DFT results

cesium silver indium chloride double perovskite (No. 225), p-type conduction by r2SCAN + SOC → maximum PF/τ at 300 K 28 ×10¹⁰ W/(m K² s), maximum PF/τ at 600 K 49 ×10¹⁰ W/(m K² s), maximum PF/τ at 900 K 60 ×10¹⁰ W/(m K² s)